Computed values

| formula | symmetry | case | functional | remark | result |
|---|---|---|---|---|---|
| TiCoNi<sub>6</sub> | P4/mmm, No. 123 | iron atom occupying a nickel lattice site (Fe<sub>Ni</sub>) (site 1 of 2), 1 in 24 | r2SCAN | - | density of states within about 0.4 eV of the Fermi level 0.780 states/eV per atom; spin polarisation near the Fermi level -66.50 %; net spin moment of the cell 18.75 μB; largest spin moment on one atom 2.771 μB |
| SrNi<sub>2</sub>Ga<sub>2</sub>(100) | P4/nmm, No. 129 | 8.4 Å film | r2SCAN | - | work function 3.52 eV |
| Mn3Pt | Pm-3m | - | PBEsol+DMFT | - | largest lasting moment of a d shell in the paramagnet 1.377 μB; largest instantaneous moment of a d shell 2.456 μB; mass enhancement of the quasiparticles 3.015 |
| Ga<sub>4</sub>Al<sub>3</sub>Sb<sub>7</sub> | R3, No. 146 | neutral interstitial copper (Cu<sub>i</sub>), 28-atom cell, from the pure elements | optB88-vdW | doubtful: it includes the strain energy of another functional's geometry | formation energy 1.72 eV |
| Ta<sub>2</sub>W<sub>2</sub>S<sub>7</sub>Te | P3m1, No. 156 | neutral vacant sulfur site (Vac<sub>S</sub>) (site 5 of 7), 36-atom cell, from the pure elements | PET-OMAD-S (machine-learned potential) | doubtful: it includes the strain energy of another functional's geometry | formation energy 3.30 eV |
| Pd3Au4 | Immm | (010) surface, 5.9 Å film | r2SCAN+SOC | - | work function 5.14 eV |
| Ba<sub>2</sub>Zr<sub>6</sub>O<sub>13</sub> | C2/m, No. 12 | - | HISS | - | density of states within about 0.4 eV of the Fermi level 0.065 states/eV per atom |
| Zr<sub>8</sub>CrFe<sub>2</sub>Pt | C222, No. 21 | - | r2SCAN | doubtful | largest spin moment on one atom 2.192 μB |
| Mg2C3 | C2/m | (100) surface, 4.7 Å film | PBEsol | - | ionization energy 4.35 eV |
| MgCoCrS<sub>4</sub> | Imma, No. 74 | bismuth atom occupying a sulfur lattice site (Bi<sub>S</sub>) (next to 2 Co, 1 Cr and 1 Mg), 1 in 16 | PBEsol | doubtful: this method may have relaxed the cell to another structure than the given one | substitution energy 2.35 eV |
| Ta<sub>2</sub>WV<sub>3</sub>C<sub>6</sub> | C2/m, No. 12 | neutral tantalum antisite on the vanadium site (Ta<sub>V</sub>) (site 2 of 2), 24-atom cell | PBEsol | - | density of states within about 0.4 eV of the Fermi level 0.418 states/eV per atom |
| Ca4PtAu | C2/c | (001) surface, 10.9 Å film | PBEsol | - | density of states within about 0.2 eV of the Fermi level 0.648 states/eV per atom |
| NdIrP | I4<sub>1</sub>md, No. 109 | - | HSE06 | - | density of states within about 0.2 eV of the Fermi level 0.392 states/eV per atom; spin polarisation near the Fermi level 6.80 %; largest spin moment on one atom 3.030 μB |
| Pt<sub>2</sub>Pd<sub>2</sub>Ni<sub>5</sub>(100) | C2/m, No. 12 | 5.2 Å film | r2SCAN | - | work function 4.67 eV |
| CsNaMg2Sb2 | P4mm | Bi substituting for Sb (site 2 of 2), 1 in 8 | r2SCAN | - | lattice constant a 4.756 Å; lattice constant c 9.254 Å; mean distance from the doped site to its 4 nearest neighbours 2.926 Å; change in volume per atom 0.540 % |
| Ni4AuS8 | F-43m | neutral Au-on-Ni antisite, 26-atom cell | r2SCAN | - | mean outward shift of the defect site's first shell of neighbours 0.171 Å; largest shift of a host atom 0.202 Å |
| BaTlAs(11-20) | P3m1, No. 156 | 6.9 Å film | LDA | - | ionization energy 3.62 eV |
| Ag<sub>5</sub>Te<sub>2</sub>Se(110) | C2/c, No. 15 | 8.7 Å film | r2SCAN+D3(BJ)-ATM | - | surface energy 0.25 J/m2 |
| Ti<sub>2</sub>Co<sub>3</sub>Sn<sub>2</sub> | R3m, No. 160 | iron atom occupying a cobalt lattice site (Fe<sub>Co</sub>) (site 2 of 3), 1 in 12 | SevenNet-0 (machine-learned potential) | - | substitution energy 0.03 eV |
| sudovikovite (PtSe<sub>2</sub>) | - | magnesium atom occupying a platinum lattice site (Mg<sub>Pt</sub>), 16.7% Mg | GFN1-xTB (tight binding) | - | density of states within about 0.4 eV of the Fermi level 0.497 states/eV per atom |
| Ba<sub>6</sub>PtAu<sub>2</sub>Zn | R3, No. 146 | - | HSE03 | - | density of states within about 0.4 eV of the Fermi level 0.705 states/eV per atom |
| Pt8CoAuZn6 | Cmmm | - | OFR2 | - | net magnetic moment 0.14 μB/atom |
| TaSnS4 | C2/m | - | HSE12 | - | density of states within about 0.4 eV of the Fermi level 0.250 states/eV per atom |
| LaRhNiSnAs(100) | P4/nmm, No. 129 | 4.3 Å film | OFR2 | - | calculated band gap 0.00 eV |